Calculated properties

With r²SCAN+rVV10, we obtain for the 121Sb Mössbauer spectrum of Cs2KSb [P63/mmc] an antimony isomer shift referenced to InSb of 0.85 mm/s, a Sb quadrupole interaction eQV_zz of -0.28 mm/s, a main component V$_{zz}$ of the EFG tensor at Sb of 0.65 ×10²¹ V/m² and an electric field gradient asymmetry η at the antimony nucleus of 0.00.

Calculations on the 121Sb Mössbauer spectrum of Mn3SbO8 [P63mc] with DFT (r2SCAN) yield an antimony isomer shift referenced to InSb of 7.20 mm/s, a Sb quadrupole interaction eQV_zz of 2.16 mm/s, a main component V$_{zz}$ of the EFG tensor at Sb of -4.94 ×10²¹ V/m² and an electric field gradient asymmetry η at the antimony nucleus of 0.00.

With DFT (r2SCAN), we obtain for the 121Sb Mössbauer spectrum of Ca$_2$Au$_3$Ga$_4$Sb [P-4m2] an antimony isomer shift referenced to InSb of -1.58 mm/s, a Sb quadrupole interaction eQV_zz of 8.19 mm/s, a main component V$_{zz}$ of the EFG tensor at Sb of -18.7 ×10²¹ V/m² and an electric field gradient asymmetry η at the antimony nucleus of 0.00.

With DFT (r2SCAN), we obtain for the 121Sb Mössbauer spectrum of Sc$_5$Si$_2$Sb [I4/mcm] an antimony isomer shift referenced to InSb of 1.98 mm/s, a Sb quadrupole interaction eQV_zz of -2.37 mm/s, a main component V$_{zz}$ of the EFG tensor at Sb of 5.41 ×10²¹ V/m² and an electric field gradient asymmetry η at the antimony nucleus of 0.00.

Calculations on the 121Sb Mössbauer spectrum of Au$_3$Sb$_2$Te$_2$ [P-1] with r²SCAN+rVV10 yield an antimony isomer shift referenced to InSb of -2.48 mm/s, a Sb quadrupole interaction eQV_zz of -5.84 mm/s, a main component V$_{zz}$ of the EFG tensor at Sb of 13.3 ×10²¹ V/m² and an electric field gradient asymmetry η at the antimony nucleus of 0.67.

With DFT (r2SCAN), we obtain for the 121Sb Mössbauer spectrum of K3ErSb2O6 [P-3m1] an antimony isomer shift referenced to InSb of 0.66 mm/s, a Sb quadrupole interaction eQV_zz of 13.92 mm/s, a main component V$_{zz}$ of the EFG tensor at Sb of -31.7 ×10²¹ V/m² and an electric field gradient asymmetry η at the antimony nucleus of 0.00.

With DFT (r2SCAN), we obtain for the 121Sb Mössbauer spectrum of Pt2GaSb [P-6m2] an antimony isomer shift referenced to InSb of 0.50 mm/s, a Sb quadrupole interaction eQV_zz of -1.23 mm/s, a main component V$_{zz}$ of the EFG tensor at Sb of 2.80 ×10²¹ V/m² and an electric field gradient asymmetry η at the antimony nucleus of 0.00.

With DFT (r2SCAN), we obtain for the 121Sb Mössbauer spectrum of Cu$_8$Sb [I4/mmm] an antimony isomer shift referenced to InSb of 1.11 mm/s, a Sb quadrupole interaction eQV_zz of 2.12 mm/s, a main component V$_{zz}$ of the EFG tensor at Sb of -4.84 ×10²¹ V/m² and an electric field gradient asymmetry η at the antimony nucleus of 0.00.

Calculations on the 121Sb Mössbauer spectrum of CaPtSb [Pnma] with DFT (r2SCAN) yield an antimony isomer shift referenced to InSb of 1.39 mm/s, a Sb quadrupole interaction eQV_zz of -4.30 mm/s, a main component V$_{zz}$ of the EFG tensor at Sb of 9.80 ×10²¹ V/m² and an electric field gradient asymmetry η at the antimony nucleus of 0.13.

With r²SCAN+rVV10, we obtain for the 121Sb Mössbauer spectrum of Ba$_6$Sb$_2$PBr$_3$ [C2/m] an antimony isomer shift referenced to InSb of 1.17 mm/s, a Sb quadrupole interaction eQV_zz of -2.37 mm/s, a main component V$_{zz}$ of the EFG tensor at Sb of 5.40 ×10²¹ V/m² and an electric field gradient asymmetry η at the antimony nucleus of 0.02.

Calculations on the 121Sb Mössbauer spectrum of FrSb(AsO$_4$)$_2$ [P-3] with DFT (r2SCAN) yield an antimony isomer shift referenced to InSb of 8.79 mm/s, a Sb quadrupole interaction eQV_zz of 0.33 mm/s, a main component V$_{zz}$ of the EFG tensor at Sb of -0.76 ×10²¹ V/m² and an electric field gradient asymmetry η at the antimony nucleus of 0.00.

Calculations on the 121Sb Mössbauer spectrum of Rh$_2$Sb [Pnma] with DFT (r2SCAN) yield an antimony isomer shift referenced to InSb of 2.79 mm/s, a Sb quadrupole interaction eQV_zz of -4.61 mm/s, a main component V$_{zz}$ of the EFG tensor at Sb of 10.5 ×10²¹ V/m² and an electric field gradient asymmetry η at the antimony nucleus of 0.52.